How well do first-principles methods describe CdCl2-type CoCl2?

Density: calculated: rVV10 3.453 g/cm³; r2SCAN+rVV10 3.51 g/cm³; r2SCAN+U 3.25 g/cm³; r2SCAN+U+rVV10 3.44 g/cm³; rev-vdW-DF2 3.604 g/cm³ | experiment: 3.37 g/cm³ (298 K); 3.356 g/cm³ (hexagonal, 298 K); 3.36 g/cm³ (hexagonal, 298 K); 3.4 g/cm³ (298 K)
Bulk modulus: calculated: rev-vdW-DF2 27.32 GPa; r2SCAN+rVV10 28.35 GPa; r2SCAN+U+rVV10 28.1 GPa; DFT (LDA) 37.59 GPa; rVV10 29.14 GPa; optB88-vdW 29.68 GPa | experiment: 22.9 GPa
Lattice constant c: calculated: rVV10 17.05 Å; BEEF-vdW 18.11 Å; DFT (r2SCAN) 17.92 Å; DFT (PBE) 19.95 Å; hybrid DFT (HSE06) 19.8 Å; DFT (LDA) 16.71 Å; r2SCAN+D4 17.32 Å; MS2 18.44 Å; vdW-DF3-opt2 17.02 Å; r2SCAN0 18 Å; PBE0 19.8 Å; HSEsol 18.42 Å; rev-vdW-DF2 17.14 Å; optB86b-vdW 17.15 Å | experiment: 17.41 Å (CdCl2 type, 298 K); 17.43 Å (CdCl2 type); 17.39 Å (CdCl2 type); 17.359 Å (CdCl2 type)